Calculated properties

PBEsol run on LaScAl₂O₆ (P3̄m1) finished: hole mass (harmonic mean over directions) = 1.661 m_e
PBE run on Mg₇SeTe₆ (R3̄m), +2.4% biaxial strain in the (0001) plane, other dimensions held finished: hole mass (harmonic mean over directions) = 0.264 m_e, energy relative to the unstrained cell = 10.17 meV/atom, mean in-plane stress, positive in tension = 2.519 GPa
PBE run on GaAlBN3 (P3m1), at 1.5 GPa finished: hole mass (harmonic mean over directions) = 0.676 m_e
PBE run on CePbGa₂O₆ (R32) (remark: doubtful: the differences between the cells may be largely numerical noise or rounding) finished: hole mass (harmonic mean over directions) = 1.870 m_e
r2SCAN run on Sc₃InGaN₅ (Cm) finished: hole mass (harmonic mean over directions) = 0.528 m_e
PBEsol+U run on alpha-BiFeO₃, at 10 GPa (remark: doubtful) finished: hole mass (harmonic mean over directions) = 1.369 m_e
optB88-vdW run on WMoS₃Se (P3m1), +2% biaxial strain in the (0001) plane, other dimensions held finished: hole mass (harmonic mean over directions) = 0.726 m_e, energy relative to the unstrained cell = 12.35 meV/atom, mean in-plane stress, positive in tension = 4.998 GPa
optB86b-vdW run on B6N5Sb (R32) finished: hole mass (harmonic mean over directions) = 0.351 m_e
PBEsol run on Li₂SO₄ (Fddd) (remark: doubtful) finished: hole mass (harmonic mean over directions) = 4.534 m_e
PBE run on InAl3As4 (P-43m), +0.75% uniaxial strain along [001] finished: hole mass (harmonic mean over directions) = 0.188 m_e, energy relative to the unstrained cell = 0.269 meV/atom, uniaxial stress, positive in tension = 0.484 GPa
r2SCAN run on LuScSi₂O₇ (C2/m), C2 order with 67% unlike pairs (remark: doubtful) finished: hole mass (harmonic mean over directions) = 3.134 m_e
PBEsol run on Ga₄AlP₅ (Cm), +2% biaxial strain in the (001) plane, other dimensions held finished: hole mass (harmonic mean over directions) = 0.198 m_e
PBEsol run on cubic SnHfO₃, at 3 GPa finished: hole mass (harmonic mean over directions) = 0.362 m_e
PBE run on tetragonal PbTiO3 (P4mm) (remark: doubtful: it relaxed to a cell whose proportions differ from the given one's by over 8%) finished: hole mass (harmonic mean over directions) = 0.557 m_e
AM05 run on RbLiTa2O6 (Fm-3m) (remark: doubtful) finished: hole mass (harmonic mean over directions) = 1.486 m_e
PBEsol run on BaSrHfTiO₆ (Pmmm), +1% biaxial strain in the (100) plane finished: hole mass (harmonic mean over directions) = 1.287 m_e, energy relative to the unstrained cell = 3.052 meV/atom, mean in-plane stress, positive in tension = 3.682 GPa
WC run on RbPb₂PBr₂ (P6̄m2) (remark: doubtful: the gap is so narrow that the bands may be inverted) finished: hole mass (harmonic mean over directions) = 0.422 m_e
PBE run on HfTiCl₈ (P2) (remark: doubtful) finished: hole mass (harmonic mean over directions) = 2.083 m_e
PBE run on Sc2In2AlN5 (I4mm), +0.8% uniaxial strain along [001] (remark: doubtful: the gap is so narrow that the bands may be inverted) finished: hole mass (harmonic mean over directions) = 0.632 m_e
PBE run on LiAgSiO₃ (Pmm2) (remark: doubtful) finished: hole mass (harmonic mean over directions) = 1.206 m_e
PBEsol run on ZrSi₂O₆ (C222), at 4.5 GPa (remark: doubtful) finished: hole mass (harmonic mean over directions) = 1.829 m_e
PBE+U run on ZrGeO₄ (Cmmm) finished: hole mass (harmonic mean over directions) = 1.768 m_e, shear modulus (Hill average) = 102.6 GPa, Young's modulus (Hill average) = 262.6 GPa, Poisson's ratio (Hill average) = 0.280, longitudinal speed of sound in a polycrystal = 7.809 km/s
RPBE run on CdZn₃O₄ (Cm), +2% uniaxial strain along [100] finished: hole mass (harmonic mean over directions) = 0.283 m_e
r²SCAN+rVV10 run on W₂Mo₂SeS₇ (Cm) finished: hole mass (harmonic mean over directions) = 0.669 m_e
PBEsol run on NaLaHfSnO6 (I-4), -1.6% uniaxial strain along [110] finished: hole mass (harmonic mean over directions) = 1.658 m_e, energy relative to the unstrained cell = 2.734 meV/atom, uniaxial stress, positive in tension = -4.044 GPa
PBE run on ScBiAl₂O₆ (R3), -1.6% uniaxial strain along [1-100] (remark: doubtful) finished: hole mass (harmonic mean over directions) = 1.711 m_e
rev-vdW-DF2 run on WMoO₆ (P2₁/m), -2.4% uniaxial strain along [010], other dimensions held finished: hole mass (harmonic mean over directions) = 1.716 m_e, energy relative to the unstrained cell = 7.209 meV/atom, uniaxial stress, positive in tension = -7.082 GPa
LDA run on K2LiLuCl6 (R-3m) finished: hole mass (harmonic mean over directions) = 1.355 m_e
PW91 run on smithsonite (ZnCO₃) finished: hole mass (harmonic mean over directions) = 1.744 m_e
PBE+D2 run on SnSi₄C₅ (P3m1) finished: hole mass (harmonic mean over directions) = 0.610 m_e
PBEsol run on baddeleyite-type TiO2 (P21/c) (remark: doubtful) finished: hole mass (harmonic mean over directions) = 1.484 m_e; vs observed: TiO2 (anatase, I41/amd): hole mass = 0.8 m_e (298 K)
PBE run on CdIn₂Se₄ (I4̄), on the lattice of ZnIn2Se4 finished: hole mass (harmonic mean over directions) = 0.211 m_e